Simulation summary

Within DFT (PBEsol), MnFe$_2$PtNi$_2$ (space group P4mm) ((001) plane strained biaxially by +2%, remaining dimensions unchanged) (remark: doubtful) is found to have a density of states within about 0.4 eV of the Fermi level of 0.931 states/eV per atom, a largest spin moment on one atom of 3.389 μB, an energy relative to the unstrained cell of 11.22 meV/atom and a mean in-plane stress, positive in tension of 7.437 GPa. BaCrF$_6$ (space group R$\bar{3}$m) (ferromagnetic) was studied in DFT (r2SCAN), where its density of states within about 0.4 eV of the Fermi level equals 0.426 states/eV per atom, its spin polarisation near the Fermi level equals 100 % and its largest spin moment on one atom equals 2.017 μB.